Computed values

r²SCAN run on IrLa2O6 [P2_12_12_1] finished: formation energy = -2.46 eV per atom
r²SCAN run on Ba4Ga3Si [Pmm2] finished: formation energy = -0.47 eV per atom
r²SCAN run on HfZnN2 [P3m1] finished: formation energy = -1.17 eV per atom
r²SCAN run on Ti6CN [P-31c] finished: formation energy = -0.78 eV per atom
r²SCAN run on Co3Rb8O8 [I-4] finished: formation energy = -1.22 eV per atom
r²SCAN+rVV10 run on Ca3K2Br8 [C2/m] finished: formation energy = -2.21 eV per atom
r²SCAN run on FeTc2B2 [P4/mbm] finished: formation energy = -0.34 eV per atom
r²SCAN+rVV10 run on CaInI3 [Cmcm] finished: formation energy = -1.30 eV per atom